DFT results

Co substituting for Ir in IrTe6Br3 [R-3c] (1 in 4) was studied in DD-r2SCANH, where its calculated largest energy gap near the Fermi level equals 1.725 eV and its calculated electronic gap between occupied and empty levels equals 1.725 eV.

Within hybrid DFT (HSE06), a (010) film of NaGaO2 (about 7 Å thick, with Ag for the outermost Na) is found to have a calculated VBM–CBM gap of 2.54 eV.

AlNi6Te2 [Cm] was studied in DFT (LDA), where its average DOS within approximately ±0.4 eV of the Fermi level equals 0.777 states/eV per atom.

Within r2SCAN+rVV10, a (010) slab of NiPdTe [Pnma] (d_slab = 7.5 Å) is found to have an E_vac − EF of 4.83 eV.

Cd substituting for Co (site 1 of 2) in YCo3O6 [C2/m] (1 in 9) was studied in DFT (r2SCAN) (remark: doubtful), where its ΔE_sub equals 3.08 eV.

Neutral Se on the W site (SeW) (next to 5 S and 1 Se) in W2Nb2S7Se [P1] (24 atoms/cell) was studied in vdW-DF-cx, where its average DOS within approximately ±0.4 eV of the Fermi level equals 0.370 states/eV per atom.

The (111) surface of CuSn2 [Fm-3m] (7.4 Å film) was studied in r2SCAN+SOC (remark: doubtful), where its E_vac − EF equals 4.24 eV.

Within PET-OMAD-S (machine-learned potential), a neutral missing Ga atom (VGa) (site 4 of 4) in Ga8NP7 [R3] (32-atom host supercell, chemical potentials taken from the elemental phases) is found to have a defect formation enthalpy ΔHf of 3.44 eV.

A (010) slab of BiY3Te2 [C2/m] (d_slab = 13.0 Å) was studied in DFT-PBEsol, where its surface energy per unit area equals 0.79 J/m2.

Within r2SCAN+rVV10, Sn6Fe6Ti [P6/mmm] (remark: not the ground state) is found to have an average DOS within approximately ±0.4 eV of the Fermi level of 0.445 states/eV per atom, a spin polarisation in the vicinity of the Fermi level of -25.18 % and a maximum spin magnetic moment on a single atom of 2.661 μB.

Within hybrid DFT (HSE06), Ti substituting for Y in LaYO2 [R-3m] (1 in 7) (remark: doubtful: the moment doesn't fit the electron count, so bands are partly filled on this k-mesh) is found to have a calculated electronic gap between occupied and empty levels of 0.000 eV, a total spin moment per cell of 1.5 μB and a maximum spin magnetic moment on a single atom of 1.090 μB.

Within DFT (r2SCAN), TaAuS3 [Cmcm] is found to have a V/N of 18.6 Å^3/atom.

Within SCAN+rVV10, VNbRb2O2I8 [P-1] (remark: doubtful: it includes the strain energy of another functional's geometry) is found to have a ΔHf of -1.43 eV per atom.

Within DFT-PBEsol, a (010) slab of ZnBe2Te3 [Cc] (d_slab = 18.3 Å) is found to have a surface energy per unit area of 0.43 J/m2.

Ag2PtBa4 [C2/m] was studied in r2SCAN+D3(BJ)-ATM, where its ΔHf equals -0.41 eV per atom.

An As dopant on a Si site (AsSi) in Zr3SiC [Cmcm] (25% As substitution) was studied in DFT (r2SCAN), where its average DOS within approximately ±0.4 eV of the Fermi level equals 0.518 states/eV per atom.

ZrHfPd2 [Cmmm] was studied in r2SCAN+SOC, where its V/N equals 18.4 Å^3/atom.

FeB-type ZrGe was studied in DFT (LDA) (remark: doubtful: the average over energy may be far from the value at the Fermi level itself, and can even change the other way), where its average DOS within approximately ±0.4 eV of the Fermi level equals 0.327 states/eV per atom.

Within DFT (r2SCAN), a Co dopant on an Ag site (CoAg) in Sn2AgScSe4 [P2/m] (1 of 4 replaced) (remark: doubtful: the cells may differ in a second way, such as a distortion that only some of them made, so their differences needn't come from the stated change) is found to have a calculated largest energy gap near the Fermi level of 0.401 eV and a calculated electronic gap between occupied and empty levels of 0.401 eV.

Within HSE12, the (11-20) surface of Sr2SbBr [R-3m] (4.7 Å film) is found to have a calculated lowest direct bandgap of 1.936 eV.

Within r2SCAN+SOC, Cs3GaF6 [R-3] (remark: doubtful) is found to have a directional harmonic mean hole mass ⟨1/mh*⟩⁻¹ of 5.530 m_0.

HfNi5RuZn [Amm2] was studied in DFT-PBEsol, where its V/N equals 12.2 Å^3/atom.

A Rh dopant on a Ni site (RhNi) (next to 7 Al, 1 Cu and 6 Ni) in Al5CuNi6 [C2/m] (1 of 12 replaced) was studied in DFT (r2SCAN), where its lattice constant a equals 7.079 Å, its length of lattice vector b equals 12.04 Å, its cell length c equals 4.007 Å, its doped-site bond distance d_avg, averaged over the 14 nearest neighbours equals 2.664 Å and its change in average atomic volume equals 1.317 %.

A K dopant on a La site (KLa) in LaCaSe2 [P4/mmm] (25% K substitution) was studied in PBEsol+D3, where its average DOS within approximately ±0.4 eV of the Fermi level equals 0.272 states/eV per atom.